LiBePO4 (Pc) | DFT (r2SCAN) | atomic volume 9.8 A^3/atom
Gd2Cu2As3O (P4/nmm) | r2SCAN+rVV10 | atomic volume 17.6 A^3/atom
YAu2 (Imma), no spin | DFT-PBE | atomic volume 22.0 A^3/atom
Ne2MoS2 (P3m1) | r2SCAN+rVV10 | atomic volume 19.0 A^3/atom